Computed values

We ran ωB97M-V//r²SCAN+rVV10 on the reaction Ru(tmm)(CO)3 → Ru(tmm)(CO)2* + CO (Ru(tmm)(CO)3 = tricarbonyl(trimethylenemethane)ruthenium) at a full inhibitor layer of 3-hexyne (bound by hexyne + H* → C6H11*; 2.7 per nm²), less one molecule per cell, on non-crystalline TiO2 with 4.1 surface OH groups per square nanometer (cell footprint 1.46 nm²) (remark: not checked against measurements; an unconfirmed saddle; one patch of a glass that a learned potential made) and found that its transition-state energy (relative to the separated reactants) is 0.83 eV and its activation barrier (from the adsorbed state) is 1.61 eV.